DFT results

When Sn₂SbAuSe₅ [P3m1, trigonal] is calculated with PBEsol, the density of states within about 0.2 eV of the Fermi level is 0.444 states/eV per atom.
We ran r2SCAN on MnS₂ [Pnnm, orthorhombic] (remark: doubtful) and found that its density of states within about 0.2 eV of the Fermi level is 0.204 states/eV per atom.